{"formula": "Ga1 In1 O4 Zn1", "sg": "P2/m", "case": "Zn_Ga–Zn_Ga, Ga and Zn ordered in rows, charge -1, spin 1/2, about Cs symmetry, nucleus: O with 1 Ga at 1.88 Å and 2 Zn at 1.94 to 1.97 Å, 2.81 Å from the atom with the most spin, mean of 2 alike", "xc": "HSE06", "net p spin on the atom (in its PAW sphere) [electrons]": 0.032}
{"formula": "P42/mnm SnO₂ with [S_O] = 1.7×10²¹ cm⁻³ (3.12% of O sites)", "case": "periodic array of neutral dopants, at the undoped r2SCAN lattice, site symmetry m, no spin-orbit coupling", "xc": "HSE06 on r2SCAN geometries", "remark": "not checked against measurements; another form is close in energy, and other methods may prefer it", "number of free carriers per dopant in the host's bands": 0.00}